crystal & symmetry & method & surface energy [J/m^2] \\
\hline
BePt2(001) surface & I4/mmm, no. 139 & PBE & 1.67 \\
Lu2AsTe(10-14) surface & R-3m, no. 166 & PBE & 0.55 \\